DFT results

Hg7SeTe6 (space group Cm), neutral Hg-on-Te antisite defect (HgTe) (site 4 of 6), 42-atom cell, from the pure elements; vdW-DF3-opt2 (remark: doubtful: it includes the strain energy of another functional's geometry); formation energy 1.32 eV
InGa3Se4Te2 (space group Cm), neutral F interstitial, 30-atom cell, from the pure elements; PET-MAD-S 1.6 (machine-learned potential); formation energy -2.25 eV
Pt13Ag3 (space group Amm2), neutral Pt vacancy (VPt) (site 6 of 7), 32-atom cell, Pt-rich; GAM (remark: doubtful: it includes the strain energy of another functional's geometry); formation energy 1.06 eV
ordered Rb0.5K0.5MgBi (space group #99), neutral K-on-Rb antisite defect, 24-atom cell, from the pure elements; PET-OMat-S (machine-learned potential); formation energy -0.03 eV
MnCu2Al Heusler alloy (space group Fm-3m), neutral Cu vacancy, 32-atom cell, from the pure elements; PBEsol; formation energy 0.98 eV
YSc2AlN4 (space group R-3m), neutral Sc-on-Y antisite defect (ScY), 32-atom cell, from the pure elements; r2SCAN+rVV10; formation energy -0.80 eV
In7AlAs8 (space group I-4m2), neutral As-on-In antisite defect (AsIn) (site 3 of 3), 32-atom cell, from the pure elements; r2SCAN (remark: doubtful: it includes the strain energy of another functional's geometry); formation energy 2.05 eV
Sr2PbGe2 (space group Cmmm), neutral Ge-on-Pb antisite defect (GePb), 30-atom cell, from the pure elements; MACE-MPA-0 (machine-learned potential); formation energy 0.45 eV
Nb5WCN5 (space group Cm), neutral Nb vacancy (site 1 of 5), 36-atom cell, from the pure elements; r2SCAN+SOC (remark: doubtful: it includes the strain energy of another functional's geometry); formation energy 2.78 eV
La6RuPt2Pd (space group R3), neutral H at an interstitial site (H_i), 30-atom cell, from the pure elements; r2SCAN+SOC (remark: doubtful: it includes the strain energy of another functional's geometry); formation energy -0.66 eV
Cd2Hg3Se2Te3 (space group Cm), neutral Te vacancy (next to 4 Cd), 30-atom cell, from the pure elements; rMS-RPBEl; formation energy 2.38 eV
Zr2Ti6Si7Ge (space group Cm), neutral Ti vacancy (site 5 of 5), 32-atom cell, from the pure elements; HSE06 (remark: doubtful: it includes the strain energy of another functional's geometry); formation energy 3.71 eV